Task: estimate the r2SCAN result for TiMoGe [Pmmn].
Answer: electrons per atom (filled shells, Ti 3d) 2.9, band centre from the Fermi level (filled shells, Ti 3d) -1.75 eV, electrons per atom (filled shells, Mo 4d) 5.3, band centre from the Fermi level (filled shells, Mo 4d) -2.96 eV, electrons per atom (filled shells, Ge 4s) 1.3 and band centre from the Fermi level (filled shells, Ge 4s) -9.49 eV

Task: estimate the r2SCAN result for Ir2LaB2C [I4/mmm].
Answer: electrons per atom (filled shells, B 2p) 2.5, band centre from the Fermi level (filled shells, B 2p) -4.80 eV, electrons per atom (filled shells, C 2p) 3.3 and band centre from the Fermi level (filled shells, C 2p) -3.80 eV

Task: estimate the r²SCAN+rVV10 result for C4H12N2O9SU [C2/m].
Answer: electrons per atom (filled shells, S 3p) 1.2 and band centre from the valence band top (filled shells, S 3p) -6.00 eV

Q: What does r²SCAN+U give for NiMoO4·H2O [C2/c]?
A: The electrons per atom (filled shells, H 1s) is 0.3 and the band centre from the valence band top (filled shells, H 1s) is -7.64 eV.

Q: What does r²SCAN+rVV10 give for K6H2I3Br [C2/m]?
A: The electrons per atom (filled shells, Br 4p) is 5.8 and the band centre from the valence band top (filled shells, Br 4p) is -2.18 eV.

Task: estimate the r²SCAN+rVV10 result for ZrSm3Cs3S8 [R-3m].
Answer: electrons per atom (filled shells, Cs 5p) 6.0, band centre from the valence band top (filled shells, Cs 5p) -7.80 eV, electrons per atom (filled shells, Sm 5d) 1.8, electrons per atom (filled shells, Zr 4d) 2.5, electrons per atom (filled shells, S 3p) 4.9 and band centre from the valence band top (filled shells, S 3p) -1.47 eV

Q: What does r2SCAN give for Cu2Mg3Y2 [C2/m]?
A: The electrons per atom (filled shells, Y 4d) is 2.4, the band centre from the Fermi level (filled shells, Y 4d) is -1.73 eV, the electrons per atom (filled shells, Cu 3d) is 9.7 and the band centre from the Fermi level (filled shells, Cu 3d) is -3.36 eV.

Task: estimate the r²SCAN+rVV10 result for CaGeTe2 [Pm].
Answer: electrons per atom (filled shells, Ge 4s) 1.9, band centre from the valence band top (filled shells, Ge 4s) -7.13 eV, electrons per atom (filled shells, Ge 4p) 2.2, electrons per atom (filled shells, Te 5s) 1.8, band centre from the valence band top (filled shells, Te 5s) -10.89 eV and electrons per atom (filled shells, Te 5p) 4.8